Q: What does PBEsol give for monoclinic Cu$_2$GeS$_3$ (copper germanium sulphide) (No. 8) (Imm2-ordered) (remark: doubtful: it relaxed to a cell whose proportions differ from the given one's by over 8%)?
A: The reflectance at 589 nm is 27.97 %, the refractive index at 589 nm is 2.933, the extinction coefficient at 589 nm is 0.906, the refractive index at 193 nm is 2.160 and the extinction coefficient at 193 nm is 1.654.